First-principles data

We ran DFT-PBE on Na2SrSnO4 (space group P-6m2) (+0.8% uniaxial strain along [0001]) and found that its conduction-band effective mass is 0.44 m_e. We ran DFT-PBEsol on cubic perovskite YAlO3 (space group Pm-3m) and found that its hole conductivity effective mass (directional harmonic mean) is 0.727 m_e, its arithmetic mean of the Voigt and Reuss shear moduli is 147.0 GPa, its Young's modulus E in the Hill approximation is 358.8 GPa, its elastic stiffness constant C$_{11}$ is 398.8 GPa and its elastic stiffness constant C$_{12}$ is 121.0 GPa. When trigonal TiS$_2$ (space group P$\bar{3}$m1) (biaxially strained by +3% in the (0001) plane) is calculated with PBE+D3(BJ) (remark: without LO-TO splitting), the highest-frequency Γ mode without LO–TO splitting is 353 cm⁻¹. We ran DFT-PBEsol on monoclinic ordered Hf$_{0.5}$Ti$_{0.5}$Si (space group P2$_1$/m) and found that its atomic volume is 15.7 A^3/atom. When monoclinic ordered Ga$_{0.25}$Al$_{0.75}$N (space group Cm) (biaxially strained by +1.2% in the (001) plane) is calculated with DFT-PBEsol, the E$_{strained}$ − E$_{unstrained}$ is 3.494 meV/atom and the average in-plane normal stress (+ tensile, − compressive) is 4.418 GPa. When a sheet of MoSe2 is calculated with PBE+SOC, the calculated lowest direct bandgap is 1.450 eV. We ran PBE+U on monoclinic Co$_4$BiB$_3$O$_{10}$ (space group Cm) and found that its atomic volume is 11.2 A^3/atom. When a sheet of BiInSeTe2 is calculated with rSCAN (remark: doubtful), the electron affinity is 4.91 eV. We ran DFT-PBE on Co3Fe (space group C2/m) and found that its calculated band gap is 0.00 eV. We ran DFT (LDA) on a sheet of Bi2Se3 (remark: without LO-TO splitting) and found that its highest-frequency Γ mode without LO–TO splitting is 187 cm⁻¹. We ran WC on cubic perovskite SrSnO$_3$ (remark: doubtful) and found that its hole conductivity effective mass (directional harmonic mean) is 1.010 m_e. When tetragonal Mn$_3$Sn (space group I4/mmm) is calculated with DFT-PBE, the net spin moment is 0.24 μB/atom. We ran DFT-PBE on orthorhombic La$_2$Fe$_2$Zn$_3$Bi (space group Cmcm) and found that its maximum spin magnetic moment on a single atom is 2.260 μ_B. We ran r2SCAN+rVV10 on trigonal AuCrS2 (space group P-3m1, No. 164) and found that its net spin moment is 0.75 μB/atom. When monoclinic ordered Hf$_{0.125}$Ti$_{0.875}$Si (space group Pm) is calculated with RPBE, the DOS within ~0.4 eV of E$_F$ is 0.403 states/eV per atom. We ran MACE-MPA-0 (machine-learned potential) on InSbNi2O6 (space group R3) (+1% biaxial strain in the (0001) plane) and found that its E$_{strained}$ − E$_{unstrained}$ is 2.325 meV/atom and its average in-plane normal stress (+ tensile, − compressive) is 3.233 GPa. We ran DFT-PBEsol on tetragonal Ba$_3$Ti$_2$SnO$_9$ (space group P4/mmm) and found that its calculated band gap is 1.71 eV. We ran optB88-vdW on GeSi11 (space group Pmm2) and found that its formation energy is 0.01 eV per atom. We ran DFT-r2SCAN on monoclinic MgMo$_4$Al (space group C2/m) (biaxially strained by +1.2% in the (001) plane) and found that its longest Mg–X distance (X = first-shell neighbor) is 3.296 Å and its strain along the (001) plane normal is -1.130 %. When rhombohedral Pb$_3$Zn$_2$S$_3$Se$_2$ (space group R3m) is calculated with DFT (LDA) (remark: doubtful: it includes the strain energy of another functional's geometry), the formation energy is -0.47 eV per atom. When monoclinic ordered SnS$_{1.25}$Se$_{0.75}$ (space group Pm) (ordered Pm structure with 50% unlike-atom pairs) is calculated with MACE-MPA-0+D3(BJ) (machine-learned potential), the lowest zone-centre optic mode frequency (negative when imaginary) is 29.61 cm⁻¹. As measured, HfSiO4 (tetragonal, I41/amd) has a density of 7 g/cm³ (298 K). We ran DFT-PBE on HfSiO4 (space group C2/m) and found that its D$_{calc}$ is 6.533 g/cm³, its mean NN distance is 1.835 Å, its cell length a is 10.49 Å, its lattice constant b is 3.781 Å, its lattice parameter c is 7.429 Å and its lattice parameter β (conventional cell) is 111.0 deg. We ran vdW-DF-C09 on an isolated sheet of ZrSSe (biaxially strained in plane by +1.6%) and found that its hole conductivity effective mass (directional harmonic mean) is 0.203 m_e, its E$_{strained}$ − E$_{unstrained}$ is 5.731 meV/atom and its average in-plane stress σ$_{2D}$ (+ tensile, − compressive) is 1.409 N/m. When orthorhombic VNbTe$_5$ (space group Amm2) is calculated with PET-OMat-S (machine-learned potential), the arithmetic mean of the Voigt and Reuss shear moduli is 13.76 GPa, the Young's modulus E in the Hill approximation is 36.83 GPa, the ν$_H$ is 0.339, the isotropic aggregate V$_P$ is 3.261 km s⁻¹, the transverse sound velocity v$_t$ of the polycrystalline aggregate is 1.611 km s⁻¹ and the elastic-constant Debye temperature T$_D$ is 164.6 K.